Computed values

formula  symmetry  case  observed  functional  remark  result
Mg2AsN3  Cmc21  temperature: 300  -  Boltzmann equation in the hybrid HSE06  -  mean lattice thermal conductivity at 300 K by the Boltzmann equation in HSE06 44.23 W/(m K); lattice thermal conductivity in HSE06 at 300 K in the worst direction 39.4 W/(m K); ratio of the best direction's lattice thermal conductivity to the worst's at 300 K by the Boltzmann equation in HSE06 1.30; mean width of the phonons, as a share of their frequency, at 300 K by the Boltzmann equation in HSE06 0.62 %; share of the lattice thermal conductivity that is tunnelling between modes at 300 K by the Boltzmann equation in HSE06 0.66 %
MgBeSiO4  Pnma  temperature: 300  -  Boltzmann equation in the hybrid HSE06  -  mean lattice thermal conductivity at 300 K by the Boltzmann equation in HSE06 24.17 W/(m K); lattice thermal conductivity in its worst direction at 300 K by the Boltzmann equation in HSE06 15.69 W/(m K); ratio of the best direction's lattice thermal conductivity to the worst's at 300 K by the Boltzmann equation in HSE06 1.89; mean width of the phonons, as a share of their frequency, at 300 K by the Boltzmann equation in HSE06 0.90 %; share of the lattice thermal conductivity that is tunnelling between modes at 300 K by the Boltzmann equation in HSE06 3.00 %
RaSrGe  Pnma  temperature: 300  -  Boltzmann equation in the hybrid HSE06  k-mesh untested  mean lattice thermal conductivity at 300 K by the Boltzmann equation in HSE06 0.82 W/(m K); lattice thermal conductivity in its worst direction at 300 K by the Boltzmann equation in HSE06 0.71 W/(m K); ratio of the best direction's lattice thermal conductivity to the worst's at 300 K by the Boltzmann equation in HSE06 1.31
TmCuO2  R-3m  temperature: 300  -  Boltzmann equation in the hybrid HSE06  -  mean lattice thermal conductivity at 300 K by the Boltzmann equation in HSE06 27.89 W/(m K); lattice thermal conductivity in HSE06 at 300 K in the worst direction 23.9 W/(m K); ratio of the best direction's lattice thermal conductivity to the worst's at 300 K by the Boltzmann equation in HSE06 1.50; mean width of the phonons, as a share of their frequency, at 300 K by the Boltzmann equation in HSE06 1.35 %; share of the lattice thermal conductivity that is tunnelling between modes at 300 K by the Boltzmann equation in HSE06 0.35 %
Ga2Ti2O7  C2/m  temperature: 300  -  Boltzmann equation in the hybrid HSE06  -  mean lattice thermal conductivity at 300 K by the Boltzmann equation in HSE06 5.91 W/(m K); lattice thermal conductivity in HSE06 at 300 K in the worst direction 2.75 W/(m K); ratio of the lattice thermal conductivity in HSE06 at 300 K in the best direction to that in the worst 3.8; mean width of the phonons, as a share of their frequency, in HSE06 at 300 K 3.9 %; share of the lattice thermal conductivity that is tunnelling between modes at 300 K by the Boltzmann equation in HSE06 11.88 %
Mg2NbO2F3  Pmn21  temperature: 300  -  Boltzmann equation in the hybrid HSE06  -  mean lattice thermal conductivity at 300 K by the Boltzmann equation in HSE06 10.55 W/(m K); lattice thermal conductivity in its worst direction at 300 K by the Boltzmann equation in HSE06 2.37 W/(m K); ratio of the best direction's lattice thermal conductivity to the worst's at 300 K by the Boltzmann equation in HSE06 8.14; mean width of the phonons, as a share of their frequency, at 300 K by the Boltzmann equation in HSE06 1.33 %; share of the lattice thermal conductivity that is tunnelling between modes at 300 K by the Boltzmann equation in HSE06 3.39 %
Pr2O2S  P-3m1  temperature: 300  -  Boltzmann equation in the hybrid HSE06  -  mean lattice thermal conductivity at 300 K by the Boltzmann equation in HSE06 13.11 W/(m K); lattice thermal conductivity in its worst direction at 300 K by the Boltzmann equation in HSE06 9.78 W/(m K); ratio of the best direction's lattice thermal conductivity to the worst's at 300 K by the Boltzmann equation in HSE06 1.51; mean width of the phonons, as a share of their frequency, at 300 K by the Boltzmann equation in HSE06 1.30 %; share of the lattice thermal conductivity that is tunnelling between modes at 300 K by the Boltzmann equation in HSE06 1.00 %
GaAlO3  R-3  temperature: 300  -  Boltzmann equation in the hybrid HSE06  -  mean lattice thermal conductivity at 300 K by the Boltzmann equation in HSE06 15.71 W/(m K); lattice thermal conductivity in HSE06 at 300 K in the worst direction 15.0 W/(m K); ratio of the best direction's lattice thermal conductivity to the worst's at 300 K by the Boltzmann equation in HSE06 1.14; mean width of the phonons, as a share of their frequency, at 300 K by the Boltzmann equation in HSE06 1.30 %; share of the lattice thermal conductivity that is tunnelling between modes at 300 K by the Boltzmann equation in HSE06 3.00 %
CsHf2V3O12  R-3c  temperature: 300  -  Boltzmann equation in the hybrid HSE06  -  mean lattice thermal conductivity at 300 K by the Boltzmann equation in HSE06 1.35 W/(m K); lattice thermal conductivity in its worst direction at 300 K by the Boltzmann equation in HSE06 1.32 W/(m K); ratio of the best direction's lattice thermal conductivity to the worst's at 300 K by the Boltzmann equation in HSE06 1.08; mean width of the phonons, as a share of their frequency, at 300 K by the Boltzmann equation in HSE06 4.74 %; share of the lattice thermal conductivity that is tunnelling between modes at 300 K by the Boltzmann equation in HSE06 36.33 %
ErWB4  Pbam  temperature: 300  -  Boltzmann equation in the hybrid HSE06  -  mean lattice thermal conductivity at 300 K by the Boltzmann equation in HSE06 40.34 W/(m K); lattice thermal conductivity in its worst direction at 300 K by the Boltzmann equation in HSE06 34.62 W/(m K); ratio of the best direction's lattice thermal conductivity to the worst's at 300 K by the Boltzmann equation in HSE06 1.34; mean width of the phonons, as a share of their frequency, at 300 K by the Boltzmann equation in HSE06 0.32 %; share of the lattice thermal conductivity that is tunnelling between modes at 300 K by the Boltzmann equation in HSE06 0.63 %
WO3  Pc  temperature: 300  -  Boltzmann equation in the hybrid HSE06  -  mean lattice thermal conductivity at 300 K by the Boltzmann equation in HSE06 4.22 W/(m K); lattice thermal conductivity in its worst direction at 300 K by the Boltzmann equation in HSE06 3.01 W/(m K); ratio of the best direction's lattice thermal conductivity to the worst's at 300 K by the Boltzmann equation in HSE06 2.09; mean width of the phonons, as a share of their frequency, at 300 K by the Boltzmann equation in HSE06 2.30 %; share of the lattice thermal conductivity that is tunnelling between modes at 300 K by the Boltzmann equation in HSE06 19.53 %
2H-SiC  -  temperature: 300  SiC (4H, P63mc): thermal conductivity = 4.9 W/(cm K), or 490 W/(m K) (very high purity, lightly n-type)  Boltzmann equation in the hybrid HSE06  -  mean lattice thermal conductivity at 300 K by the Boltzmann equation in HSE06 529.90 W/(m K); lattice thermal conductivity in its worst direction at 300 K by the Boltzmann equation in HSE06 481.70 W/(m K); ratio of the best direction's lattice thermal conductivity to the worst's at 300 K by the Boltzmann equation in HSE06 1.15; mean width of the phonons, as a share of their frequency, at 300 K by the Boltzmann equation in HSE06 0.13 %; share of the lattice thermal conductivity that is tunnelling between modes at 300 K by the Boltzmann equation in HSE06 0.01 %
zeta-V2O5  C2/m  temperature: 300  V2O5 (Pmmn): thermal conductivity = 4.4 W/(m K) (298 K)  Boltzmann equation in the hybrid HSE06  -  mean lattice thermal conductivity at 300 K by the Boltzmann equation in HSE06 4.09 W/(m K); lattice thermal conductivity in its worst direction at 300 K by the Boltzmann equation in HSE06 1.83 W/(m K); ratio of the best direction's lattice thermal conductivity to the worst's at 300 K by the Boltzmann equation in HSE06 3.64; mean width of the phonons, as a share of their frequency, at 300 K by the Boltzmann equation in HSE06 3.14 %; share of the lattice thermal conductivity that is tunnelling between modes at 300 K by the Boltzmann equation in HSE06 13.39 %
LiBaGa3N4  P2/m  temperature: 300  -  Boltzmann equation in the hybrid HSE06  -  mean lattice thermal conductivity at 300 K by the Boltzmann equation in HSE06 5.81 W/(m K); lattice thermal conductivity in HSE06 at 300 K in the worst direction 2.64 W/(m K); ratio of the lattice thermal conductivity in HSE06 at 300 K in the best direction to that in the worst 4.1; mean width of the phonons, as a share of their frequency, in HSE06 at 300 K 1.5 %; share of the lattice thermal conductivity that is tunnelling between modes at 300 K by the Boltzmann equation in HSE06 4.00 %
CoAuO2  R-3m  temperature: 300  -  Boltzmann equation in the hybrid HSE06  -  mean lattice thermal conductivity at 300 K by the Boltzmann equation in HSE06 74.29 W/(m K); lattice thermal conductivity in its worst direction at 300 K by the Boltzmann equation in HSE06 48.21 W/(m K); ratio of the best direction's lattice thermal conductivity to the worst's at 300 K by the Boltzmann equation in HSE06 1.81; mean width of the phonons, as a share of their frequency, at 300 K by the Boltzmann equation in HSE06 0.46 %; share of the lattice thermal conductivity that is tunnelling between modes at 300 K by the Boltzmann equation in HSE06 0.11 %
GaIrTeO6  P42nm  temperature: 300  -  Boltzmann equation in the hybrid HSE06  -  mean lattice thermal conductivity at 300 K by the Boltzmann equation in HSE06 29.93 W/(m K); lattice thermal conductivity in its worst direction at 300 K by the Boltzmann equation in HSE06 27.44 W/(m K); ratio of the best direction's lattice thermal conductivity to the worst's at 300 K by the Boltzmann equation in HSE06 1.27; mean width of the phonons, as a share of their frequency, at 300 K by the Boltzmann equation in HSE06 0.69 %; share of the lattice thermal conductivity that is tunnelling between modes at 300 K by the Boltzmann equation in HSE06 1.01 %
BaHf(BO3)2  R-3  temperature: 300  -  Boltzmann equation in the hybrid HSE06  -  mean lattice thermal conductivity at 300 K by the Boltzmann equation in HSE06 2.64 W/(m K); lattice thermal conductivity in its worst direction at 300 K by the Boltzmann equation in HSE06 1.57 W/(m K); ratio of the best direction's lattice thermal conductivity to the worst's at 300 K by the Boltzmann equation in HSE06 2.03; mean width of the phonons, as a share of their frequency, at 300 K by the Boltzmann equation in HSE06 3.70 %; share of the lattice thermal conductivity that is tunnelling between modes at 300 K by the Boltzmann equation in HSE06 10.74 %
RhNbO4  I41md  temperature: 300  -  Boltzmann equation in the hybrid HSE06  -  mean lattice thermal conductivity at 300 K by the Boltzmann equation in HSE06 10.79 W/(m K); lattice thermal conductivity in HSE06 at 300 K in the worst direction 9.80 W/(m K); ratio of the best direction's lattice thermal conductivity to the worst's at 300 K by the Boltzmann equation in HSE06 1.14; mean width of the phonons, as a share of their frequency, at 300 K by the Boltzmann equation in HSE06 1.87 %; share of the lattice thermal conductivity that is tunnelling between modes at 300 K by the Boltzmann equation in HSE06 5.60 %
NaGa3N3H  P3m1  temperature: 300  -  Boltzmann equation in the hybrid HSE06  -  mean lattice thermal conductivity at 300 K by the Boltzmann equation in HSE06 31.93 W/(m K); lattice thermal conductivity in its worst direction at 300 K by the Boltzmann equation in HSE06 6.62 W/(m K); ratio of the best direction's lattice thermal conductivity to the worst's at 300 K by the Boltzmann equation in HSE06 6.74; mean width of the phonons, as a share of their frequency, at 300 K by the Boltzmann equation in HSE06 0.61 %; share of the lattice thermal conductivity that is tunnelling between modes at 300 K by the Boltzmann equation in HSE06 0.32 %
ZrSnO4  Cmmm  temperature: 300  -  Boltzmann equation in the hybrid HSE06  -  mean lattice thermal conductivity at 300 K by the Boltzmann equation in HSE06 30.17 W/(m K); lattice thermal conductivity in its worst direction at 300 K by the Boltzmann equation in HSE06 24.19 W/(m K); ratio of the best direction's lattice thermal conductivity to the worst's at 300 K by the Boltzmann equation in HSE06 1.68; mean width of the phonons, as a share of their frequency, at 300 K by the Boltzmann equation in HSE06 1.27 %; share of the lattice thermal conductivity that is tunnelling between modes at 300 K by the Boltzmann equation in HSE06 1.00 %
Ca3WO6  Pc  temperature: 300  -  Boltzmann equation in the hybrid HSE06  -  mean lattice thermal conductivity at 300 K by the Boltzmann equation in HSE06 2.28 W/(m K); lattice thermal conductivity in its worst direction at 300 K by the Boltzmann equation in HSE06 2.08 W/(m K); ratio of the best direction's lattice thermal conductivity to the worst's at 300 K by the Boltzmann equation in HSE06 1.23; mean width of the phonons, as a share of their frequency, at 300 K by the Boltzmann equation in HSE06 3.66 %; share of the lattice thermal conductivity that is tunnelling between modes at 300 K by the Boltzmann equation in HSE06 30.39 %
zinc-blende ZnS  -  temperature: 300  thermal conductivity = 27 W/(m K) (m-ZnS grade)  Boltzmann equation in the hybrid HSE06  -  mean lattice thermal conductivity at 300 K by the Boltzmann equation in HSE06 35.37 W/(m K); lattice thermal conductivity in its worst direction at 300 K by the Boltzmann equation in HSE06 35.37 W/(m K); ratio of the best direction's lattice thermal conductivity to the worst's at 300 K by the Boltzmann equation in HSE06 1.00; mean width of the phonons, as a share of their frequency, at 300 K by the Boltzmann equation in HSE06 1.93 %; share of the lattice thermal conductivity that is tunnelling between modes at 300 K by the Boltzmann equation in HSE06 1.00 %
SnGeSi4  R-3m  temperature: 300  -  Boltzmann equation in the hybrid HSE06  k-mesh untested  mean lattice thermal conductivity at 300 K by the Boltzmann equation in HSE06 38.11 W/(m K); lattice thermal conductivity in HSE06 at 300 K in the worst direction 15.64 W/(m K); ratio of the lattice thermal conductivity in HSE06 at 300 K in the best direction to that in the worst 3.2
SrAlGeO3(BO3)  P-3  temperature: 300  -  Boltzmann equation in the hybrid HSE06  -  mean lattice thermal conductivity at 300 K by the Boltzmann equation in HSE06 7.76 W/(m K); lattice thermal conductivity in HSE06 at 300 K in the worst direction 3.09 W/(m K); ratio of the lattice thermal conductivity in HSE06 at 300 K in the best direction to that in the worst 3.3; mean width of the phonons, as a share of their frequency, in HSE06 at 300 K 1.3 %; share of the lattice thermal conductivity that is tunnelling between modes at 300 K by the Boltzmann equation in HSE06 5.79 %
NiAs-type MnTe  -  temperature: 300  thermal conductivity = 0.013 W/(cm K) (298 K, stoichiometric)  Boltzmann equation in the hybrid HSE06  without scattering by spins  mean lattice thermal conductivity at 300 K by the Boltzmann equation in HSE06 1.90 W/(m K); lattice thermal conductivity in its worst direction at 300 K by the Boltzmann equation in HSE06 1.58 W/(m K); ratio of the best direction's lattice thermal conductivity to the worst's at 300 K by the Boltzmann equation in HSE06 1.61
tetragonal rutile SnO2  -  temperature: 300  thermal conductivity = 0.295 W/(cm K) (ceramic, 314.6 K, 98 wt% SnO2, bulk density 6.62 g/cm3)  Boltzmann equation in the hybrid HSE06  -  mean lattice thermal conductivity at 300 K by the Boltzmann equation in HSE06 46.83 W/(m K); lattice thermal conductivity in its worst direction at 300 K by the Boltzmann equation in HSE06 39.68 W/(m K); ratio of the best direction's lattice thermal conductivity to the worst's at 300 K by the Boltzmann equation in HSE06 1.54; mean width of the phonons, as a share of their frequency, at 300 K by the Boltzmann equation in HSE06 0.69 %; share of the lattice thermal conductivity that is tunnelling between modes at 300 K by the Boltzmann equation in HSE06 0.36 %
ZnGa2ON2  P3m1  temperature: 300, grain: 20  -  Boltzmann equation in the hybrid HSE06  -  mean lattice thermal conductivity at 300 K by the Boltzmann equation in HSE06 59.07 W/(m K); lattice thermal conductivity in its worst direction at 300 K by the Boltzmann equation in HSE06 49.96 W/(m K); ratio of the best direction's lattice thermal conductivity to the worst's at 300 K by the Boltzmann equation in HSE06 1.27; mean width of the phonons, as a share of their frequency, at 300 K by the Boltzmann equation in HSE06 0.66 %; share of the lattice thermal conductivity that is tunnelling between modes at 300 K by the Boltzmann equation in HSE06 0.56 %; mean lattice thermal conductivity in HSE06 at 300 K in grains of 20 nm 11.2 W/(m K)
CaMg2P2  P-3m1  temperature: 300  -  Boltzmann equation in the hybrid HSE06  -  mean lattice thermal conductivity at 300 K by the Boltzmann equation in HSE06 8.04 W/(m K); lattice thermal conductivity in its worst direction at 300 K by the Boltzmann equation in HSE06 7.32 W/(m K); ratio of the best direction's lattice thermal conductivity to the worst's at 300 K by the Boltzmann equation in HSE06 1.15; mean width of the phonons, as a share of their frequency, at 300 K by the Boltzmann equation in HSE06 1.15 %; share of the lattice thermal conductivity that is tunnelling between modes at 300 K by the Boltzmann equation in HSE06 1.41 %
Sn2Ge  P42/ncm  temperature: 300  -  Boltzmann equation in the hybrid HSE06  -  mean lattice thermal conductivity at 300 K by the Boltzmann equation in HSE06 16.85 W/(m K); lattice thermal conductivity in its worst direction at 300 K by the Boltzmann equation in HSE06 15.18 W/(m K); ratio of the best direction's lattice thermal conductivity to the worst's at 300 K by the Boltzmann equation in HSE06 1.17; mean width of the phonons, as a share of their frequency, in HSE06 at 300 K 0.7 %
CaPtO3  Cmcm  temperature: 300  -  Boltzmann equation in the hybrid HSE06  -  mean lattice thermal conductivity at 300 K by the Boltzmann equation in HSE06 26.79 W/(m K); lattice thermal conductivity in HSE06 at 300 K in the worst direction 11.51 W/(m K); ratio of the lattice thermal conductivity in HSE06 at 300 K in the best direction to that in the worst 4; mean width of the phonons, as a share of their frequency, in HSE06 at 300 K 0.8 %; share of the lattice thermal conductivity that is tunnelling between modes at 300 K by the Boltzmann equation in HSE06 0.74 %
PtGa2O5  C2/m  temperature: 300  -  Boltzmann equation in the hybrid HSE06  -  mean lattice thermal conductivity at 300 K by the Boltzmann equation in HSE06 18.48 W/(m K); lattice thermal conductivity in HSE06 at 300 K in the worst direction 6.41 W/(m K); ratio of the lattice thermal conductivity in HSE06 at 300 K in the best direction to that in the worst 5.3; mean width of the phonons, as a share of their frequency, in HSE06 at 300 K 1.1 %; share of the lattice thermal conductivity that is tunnelling between modes at 300 K by the Boltzmann equation in HSE06 1.53 %
MnGaO3  Pmma  temperature: 300  -  Boltzmann equation in the hybrid HSE06  without scattering by spins  mean lattice thermal conductivity at 300 K by the Boltzmann equation in HSE06 8.25 W/(m K); lattice thermal conductivity in HSE06 at 300 K in the worst direction 4.70 W/(m K); ratio of the lattice thermal conductivity in HSE06 at 300 K in the best direction to that in the worst 3.2